First-principles data

## In-substituted polar orthorhombic Hf₀.₅Zr₀.₅O₂ with In on 12.5% of cation sites and 3.12% of the O sites vacant to compensate it, stress-free, one quasi-random Hf14Zr14In4O62 cell, lowest unconstrained path found for polarization reversal in 32 formula units
r2SCAN+rVV10 results
remark: not checked against measurements
transition-state energy for polarization switching, relative to the initial polar state: 24.9 meV per formula unit

## CO2 adsorbed on bare Si0.5Ge0.5(100), with buckled dimers (p(2×2)), coverage 0.82 per nm², intact
rev-vdW-DF2//r2SCAN+rVV10 results
remark: the same calculation in r2SCAN+rVV10 missed its lab check; one random arrangement of the alloy
Ead (negative values indicate attraction to the surface): -0.53 eV

## borophosphosilicate glass with three B and two P to 14 Si (modelled as Si28B6P4O75), one NH3 molecule, at one cell's bottleneck, in a ring of 9 Si, 1 P and 10 O atoms, centred 2.12 Å from the nearest atom of the undisturbed glass, closest contact H to O 1.93 Å
r2SCAN+rVV10 results
remark: not checked against measurements; the glass is a bond-switching model; a lower path may be missing
permeation energy barrier ΔE_perm (top of the easiest pathway through the glass, with the free gas as zero): 0.56 eV
diffusion activation energy ED (maximum along the most favourable pathway through the glass, measured from the most stable site): 1.52 eV
change in the permeation barrier due to zero-point motion: 0.12 eV

## w-Al₀.₇₅Sc₀.₂₅N:La with La at 8.33% of cation sites, (0001) film at -1% biaxial strain, one quasi-random Al32Sc12La4N48 cell
r2SCAN+rVV10 results
mean Born effective charge of nitrogen at right angles to the c axis: -2.85 e
mean transverse (Born) effective charge Z*T of N for displacement and polarization along c: -2.97 e

## wurtzite AlN alloyed with Ca and Ti at 16.7% and 16.7% of the cation sites, respectively, (0001) film at +1% biaxial strain, one quasi-random Al32Ca8Ti8N48 cell, single domain
r2SCAN+rVV10 results
remark: not checked against measurements
e33: 1.70 C/m²
e31: -0.51 C/m²
e15: -0.23 C/m²
e31,f: -1.35 C/m²

## adsorbate-free Cu (111) facet, Cl atom (bonded to 3 Cu of the surface) of reacted Si2Cl6 (split into Cl5Si2 (on Cu) and Cl (on Cu)), coverage 1.14 per nm²
RPBE ΔSCF on r2SCAN+rVV10 geometries results
remark: not checked against measurements; other products may be lower
Cl 2p3/2 binding energy shift relative to Cl bonded to Si in gas-phase Si₂Cl₆ (work function of the adsorbate-free surface added): -3.38 eV

## a-In–Ga–Zn–O with cation ratio In:Ga:Zn = 2:2:1, O atom (bonded to 3 In; to 3 In and 1 Zn without the defect; 3.21 Å from the defect) at interstitial H (charge +1; as a hydroxyl; nearest metals Zn at 2.5 Å, Zn at 2.7 Å, Ga at 2.8 Å, In at 2.8 Å and In at 2.9 Å)
HSE06 on r2SCAN geometries results
remark: such values missed their lab check; a learned potential made the glass
¹⁷O C_Q: 4.66 MHz

## gaseous Ir(MeCp)(chd), chd: 1,3-cyclohexadiene
PBE0-D3(BJ) results
μ: 1.13 D
E_HOMO: -5.67 eV
computed HOMO–LUMO energy gap: 5.47 eV
zero-point energy (ZPE): 624.0 kJ mol⁻¹
entropy S°(T) at T = 298 K: 450 J/(mol K)

## CH₂CHCHCH_ads → CHCHCHCH_ads + H_ads on silicon-terminated tetragonal MoSi₂(112)
optB88-vdW//rev-vdW-DF2 results
remark: not checked against measurements
energy of reaction with all species adsorbed separately: 0.33 eV

## clean strained Si(001)-(2×1), ε∥ = −1.5%, reaction Ga (adatom) + Si (top layer) → Ga (top layer) + Si (adatom) (incorporation of an adatom), 2.29 nm² cell
rev-vdW-DF2//r2SCAN+rVV10 results
remark: not checked against measurements
E_inc (negative = favorable): 0.31 eV

## free-standing (001) slab of polar orthorhombic (Pca21) HfO₂ with 6 cation layers, polar axis c, with 1 × (O replaced by 2 F) on each face per 26 Å² cell, faces named by its polarization as cut
HSE06 on r2SCAN+rVV10 geometries results
remark: not checked against measurements; the film left that phase as it relaxed, and what it became depends on the search
area-normalized excess energy ΔE/2A (average of both faces, relative to the crystal and free HF and H₂O at 0 K): -0.052 J/m2
E_rel w.r.t. bulk monoclinic P21/c, HF(g) and H₂O(g) at 0 K: 58.2 meV per cation
E_vac at the face with positive polarisation charge referenced to E_vac at the face with negative polarisation charge: -0.13 eV

## amorphous Si₃N₄ film surface with NH₂ and NH site densities of 4.3 and 4.3 nm⁻², respectively, MoCl5 adsorbed on a full inhibitor layer of benzotriazole (bound by benzotriazole + NH2* → C6H4N3* + NH3; 3.4 per nm²), less one molecule per cell,, 1.16 nm² cell
optB88-vdW//r2SCAN+rVV10 results
remark: not checked against measurements; one patch of a glass that a learned potential made; the slab has a lower form
adsorption energy for molecular (undissociated) adsorption, negative if favorable: -1.44 eV

## silicon, substitutional Co impurity, charge 0, spin 1/2, about C3v symmetry, nucleus: Si with 4 Si at 2.35 to 2.38 Å, 3.81 Å from the atom with the most spin, mean of 6 alike
DD-PBE0 on HSE06 geometries results
remark: not fully relaxed; may be spin-contaminated
integrated spin magnetization in the atom's Voronoi volume: -0.009 electrons

## CH₃CHCH₂* dissociation to CH₃CHCH* + H* on the HfN(100) surface exposing both Hf and N
harmonic transition-state theory on optB88-vdW//rev-vdW-DF2 results
remark: the same calculation in rev-vdW-DF2 missed its lab check on barriers; the program warned about an electronic state
log₁₀ of the forward rate constant kf (s⁻¹) at 200 °C: 4.0
log₁₀ of the forward rate constant kf (s⁻¹) at 300 °C: 5.7
log₁₀ of the forward rate constant kf (s⁻¹) at 400 °C: 6.9
log₁₀(k_−1/s⁻¹), reverse step, per site with θ = 1 for each reacting adsorbate, T = 300 °C: 5.0
log10 of the reactive sticking coefficient at 300 °C: -1.7

## gallium arsenide, Pt at an interstitial site
DD-RSH-CAM results
Pt–As nearest-neighbour bond length for charge +1: 2.47 Å
Pt–Ga nearest-neighbour bond length for charge 0: 2.40 Å

## intermediate that forms as the OH⁻ ion splits the Ga–As bond of an aqueous Ga(OH)₂(H₂O)-AsH₂ cluster used to model GaAs, 2 further explicit waters, etchant at 1 mol/L, hydrolysis; at this point: with the bond broken and no new group other than water on the metal
ωB97M-V/SMD//B3LYP-D4 results
Wiberg bond index of the Ga–As bond to the leaving group: 0.05
IAO net charge q(Ga) of the central atom: 1.35 e
partial charge on the leaving arsenic from intrinsic atomic orbital analysis: -0.65 e

## single Al adatom on the mixed Al–Au-terminated P21/m AuAl(10-1) surface, ideal cut, lowest-energy termination, cell with β = 92°
PBEsol results
remark: the same calculation in r2SCAN missed its lab check on pure metals' adatoms; a lower path may exist; may depend on the cell's size; this ideal face wouldn't be stable in equilibrium
migration energy Em for motion across [010]: 1.18 eV

## SiO₂/4H-SiC structure with polar interfaces, interstitial H (charge -1; 2.5 Å into the 4H-SiC from the interface at the Si face (0001) of 4H-SiC; nearest its centre are H at 0.0 Å, Si at 1.7 Å and Si at 1.8 Å) in a stack
PBEsol on HSE06 geometries results
remark: atoms' shifts narrowly missed their lab check; one small model of the interface
change in initial-state O 1s binding energy caused by the defect at one atom 3.4 Å from its centre: -0.84 eV
change in initial-state Si 2p binding energy caused by the defect at one atom 3.5 Å from its centre: -0.45 eV
defect-induced ΔEB(Si 2p) (initial state, averaged over 4 atoms 3.6 Å from the defect center): -0.47 eV

## w-AlN:Lu with Lu at 33.3% of cation sites, (0001) film at +2% biaxial strain, one quasi-random Al32Lu16N48 cell, single domain
PBEsol results
remark: the same calculation in r2SCAN+rVV10 missed its lab check
d33,f (clamped film, out-of-plane): 16.20 pm/V

## hydroxylated anatase TiO₂(001) (4.7 nm⁻² terminal OH) with 6.2 nm⁻² adsorbed HF, reaction HF(g) → HF(surface, split or whole), 1.28 nm² cell
HSE06//r2SCAN+rVV10 results
remark: not checked against measurements; a rebuilt layer, which a real surface needn't reach
mean energy of reaction for building up this coverage from zero: -1.00 eV
mean differential reaction energy over the coverage step from 4.7 per nm² to this coverage: -0.92 eV

## aqueous-phase Si-H cleavage reaction between HF and the Si(GeH₃)(OH)₂-H cluster representing SiGe, 3 further explicit waters, etchant at 1 mol/L, associative path
DLPNO-CCSD(T)/CBS//B3LYP-D4 plus ωB97M-V/SMD solvation results
remark: this method missed its lab check; the change with temperature is unreliable
log10 of the Eyring rate constant per bond (s⁻¹) at 80 °C and 1 M etchant: 0.1

## A-lanthanum oxide, Zn dopant on a La site, net spin 1 μB at charge -2 and 0 μB at charge -3
HSE06 + one-dimensional multiphonon theory results
remark: one charge is never the lowest (negative U); other routes probably dominate; such values missed their lab check badly, and real capture can be far faster
direct non-radiative multiphonon capture cross-section for electrons at 300 K, defect initially in charge state -2: 2.1e-20 cm²
direct non-radiative multiphonon capture cross-section for electrons at 150 K, defect initially in charge state -2: 3.2e-21 cm²
direct non-radiative multiphonon capture cross-section for electrons at 450 K, defect initially in charge state -2: 4.8e-20 cm²
direct multiphonon rate coefficient for electron capture at T = 300 K into the defect with initial charge q = -2: 2.4e-13 cm³/s
activation energy of the electron capture cross-section near 300 K, charge state -2: 0.06 eV

## β-ZrF4(-111), ligand transfer F* + HCl → Cl* + HF, which hands Cl to a top Zr atom (originally bonded to 6 F), 1.80 nm² cell
rev-vdW-DF2//r2SCAN+rVV10 results
remark: r2SCAN+rVV10 missed its lab check on barriers
energy barrier from the adsorbed state: 0.55 eV
transition-state energy vs. reactants at infinite separation: 0.23 eV
reverse reaction barrier with the products still adsorbed: 0.07 eV
maximum energy climb along the path through desorption, from any state to a later one: 0.62 eV

## Ga₂O₃ in the amorphous state, Ga atom (neighbours O at 1.87, 1.89 and 1.90 Å; H at 1.53 Å; nearest metal Ga at 3.04 Å; 1.53 Å from the defect) at interstitial H (charge -1; as H on metal; nearest metals Ga at 1.5 Å, Ga at 3.0 Å, Ga at 3.1 Å, Ga at 3.1 Å and Ga at 3.2 Å)
HSE06 on r2SCAN geometries results
remark: such values missed their lab check; a learned potential made the glass; usually not the lowest form at this charge
gallium-71 quadrupolar coupling C_Q: -33.8 MHz
asymmetry parameter of the nuclear quadrupole interaction: 0.09

## Cu_i in a-Si:H ([H] = 10 at.%), charge 0, mean over cells
r2SCAN+rVV10 on r2SCAN geometries results
remark: not checked against measurements; a learned potential made the glass; charge or spin leaves the guest in some cells; a saddle is unconfirmed
effective migration barrier over 10 Å, measured from the lowest site: 1.27 eV

## aqueous cleavage of the Si-C bond of Si(OH)3-CH2Cl (a cluster model of a low-k film, as made or after a plasma) by HF, 3 further explicit waters, etchant at 1 mol/L, associative path
DLPNO-CCSD(T)/CBS//B3LYP-D4 plus ωB97M-V/SMD solvation results
remark: this method missed its lab check
relative Gibbs energy of the pre-reactive complex (25 °C, separated reactants as zero): 20.5 kJ mol⁻¹
free energy of activation from the separated reactants to the first transition state at 25 °C (Si–F bond formation with 2 hydrogen transfers): 66.3 kJ mol⁻¹
relative Gibbs energy of the intermediate adduct (25 °C, separated reactants taken as zero): 45.8 kJ mol⁻¹
ΔG(TS2) vs. separated reactants (Si–C scission, 2 H transfers, 25 °C): 152.1 kJ mol⁻¹
Gibbs energy ΔG of the post-reactive complex relative to the reactants at infinite separation (25 °C): -108.8 kJ mol⁻¹

## gas-phase dissociative electron attachment e⁻ + nBuNH2 → NH2CH2CH2⁻ + C2H5, parent molecule: butylamine
PBE0-D3(BJ)//ωB97X-D3(BJ) results
remark: not checked against measurements
minimum energy thermochemically required for the reaction at 0 K: 3.47 eV

## wurtzite ZnO, (0001) film at 0% biaxial strain, single domain
PBEsol results
remark: not checked against measurements
e33: 1.24 C/m²
e31: -0.65 C/m²
e15: -0.50 C/m²
e31,f: -1.28 C/m²

## Ta(CH₃NCH₂)* on Al-terminated Al₃Ta(110)
rev-vdW-DF2 results
intramolecular Ta–N bond length of the adsorbed species: 2.17 Å
longest C-N bond length in the adsorbate: 1.47 Å

## amorphous InGaZnO₄ with an amorphous SiO₂ overlayer, Zn atom (bonded to 4 O at 1.91 to 2.10 Å; 2.7 Å from the defect's centre; 0.4 Å into the amorphous InGaZnO4 from the interface) at an O vacancy with added 2 H (charge +4; 0.8 Å into the amorphous SiO2 from the interface) in a stack
r2SCAN ΔSCF on HSE06 geometries results
remark: atoms' shifts narrowly missed their lab check; one small model of the interface; includes a wider rearrangement of the stack; the passivant doesn't stay bonded at the defect
ΔBE(Zn 2p) vs. the interior mean of defect-free amorphous InGaZnO₄: 1.20 eV

## Ga-Zn-O in the amorphous phase (Ga:Zn at. ratio 5:1), O atom (bonded to 2 Ga and 1 Zn at 1.86 to 1.95 Å), defect-free, quenched sample 1
LAK on r2SCAN geometries results
remark: such values missed their lab check; a learned potential made the glass
¹⁷O C_Q: 4.21 MHz

## perovskite SrTiO₃ with 1 Bi and 1 Na both substituting for Sr per 4 formula units, lowest arrangement found, stress-free, space group Pm, pseudocubic axes a ≤ b ≤ c
PBEsol on r2SCAN+rVV10 geometries results
remark: not checked against measurements
mean Born dynamical charge of strontium in the a direction: 2.55 e
mean Sr BEC along b: 2.60 e
mean Sr Born charge Z* parallel to the c axis: 2.54 e
mean Born dynamical charge of sodium in the a direction: 1.22 e
mean Na BEC along b: 1.20 e
mean Na Born charge Z* parallel to the c axis: 1.19 e